Computed values

| Crystal | Space group | Case | Functional | Remark | Result |
|---|---|---|---|---|---|
| tetragonal AsF₅ORb₂ | I4mm | - | DFT-r2SCAN | - | E_f -2.5 eV atom⁻¹ |
| trigonal B₆TaTi₂ | P3̄1m | - | DFT-HSE06 | - | mean density of states in a window of roughly ±0.4 eV centred on E_F 0.185 states/eV per atom |
| orthorhombic BaN₃Sr₂Ta | Amm2 | - | DFT-PBEsol | doubtful | hole effective mass (harmonic mean over directions) 1.165 m_0 |
| rhombohedral C₇Hf₂Nb₂Ta₃ | R3̄m | zirconium atom occupying a tantalum lattice site (site 1 of 2), 11.1% Zr | DFT-r2SCAN | - | mean density of states in a window of roughly ±0.4 eV centred on E_F 0.266 states/eV per atom |
| hexagonal Ag₂Ti | P6/mmm | (101̄1) slab, 4.5 Å film | DFT-PBEsol | - | calculated band-gap energy 0.0 eV |
| rhombohedral Ga₂SeY₂ | R3̄m | tellurium atom occupying a selenium lattice site, 1 in 7 | DFT-HSE06 | - | mean density of states in a window of roughly ±0.4 eV centred on E_F 0.189 states/eV per atom |
| Sr2In3Bi2 | C2/m | (110) surface, 9.5 Å film | HSE12+SOC | doubtful: it includes the strain energy of another functional's geometry | specific surface energy 0.3 J m-2 |
| orthorhombic Ge₄Ni₄Sc₃ | Immm | arsenic atom occupying a germanium lattice site (9-fold site), 1 in 12 | r2SCAN+rVV10 | - | substitution energy -0.8 eV |